First-principles data

Formula	Symmetry	Functional	Result
HgRbF5	C2/m, No. 12	r2SCAN	centroid of the Rb-projected phonon DOS 73 1/cm; centroid of the Hg-projected phonon DOS 143 1/cm; centroid of the F-projected phonon DOS 250 1/cm
CsCl-type AgLi	Pm-3m, No. 221	HSE06 + SOC	S_undoped(300 K) -2 uV/K; S_undoped(600 K) -5 uV/K; S_undoped(900 K) -8 uV/K
scheelite-type YAsO4	I41/a	r2SCAN	heat capacity per unit mass at constant volume and 298 K 0.474 J/(g K)
MgKCl3	P4/mbm, No. 127	HSE06	ε∞ 2.65; refractive index 1.63; optical anisotropy Δn 0.004; sub-gap reflectivity R 0.057; electronic polarizability volume 10.2 Å³ per formula unit
Ba2TiGe2O8	P4bm	r2SCAN	band center of the strongest IR absorption 743 1/cm; integrated molar absorption coefficient of the strongest IR band 1776 km/mol; sum of IR intensities 8785 km/mol; highest infrared-active longitudinal optical mode frequency 935 1/cm
CdMgTe2	Pm, No. 6	r2SCAN	powder d_eff 19.1 pm/V; largest second-harmonic generation d coefficient for all-parallel polarisations 29.4 pm/V; nonlinear optical Miller delta δM 0.160 pm/V
BaPd	Cmcm	r2SCAN	room-temperature resistivity 36.0 μΩ cm
Mo2WSe4S2	P3m1, No. 156	r²SCAN+rVV10 and r²SCAN	most intense Raman peak 248 1/cm; percent area of the most intense Raman band 54; absolute Raman efficiency of the dominant peak 2300 ×10⁻⁹ per cm per sr; combined scattering efficiency of all Raman-active modes 4200 ×10⁻⁹ per cm per sr; average electronic contribution to the dielectric constant 11.58